Simulation summary

compound & symmetry & system & method & calculated smallest valence-to-conduction band gap at the same k-point [eV] \\
\hline
InGaSSe & - & sheet, +1% biaxial strain in its plane & DFT-LDA & 1.351 \\
HfSi4C5 & P3m1 & on the lattice of TiSi4C5 & GGA-PBEsol & 1.352 \\